Crystal & Space group & Method & Result \\
\hline
Sc4ZnC2Sb & P-6m2 & r²SCAN & minimum Sc–C interatomic distance 2.28 Å; minimum Sc–Zn interatomic distance 2.99 Å; minimum Sc–Sb interatomic distance 3.08 Å \\
monoclinic EuGa$_2$O(BO$_3$)$_2$ & C2 & r²SCAN & minimum B–O interatomic distance 1.37 Å; minimum Ga–O interatomic distance 1.76 Å; minimum Eu–O interatomic distance 2.52 Å \\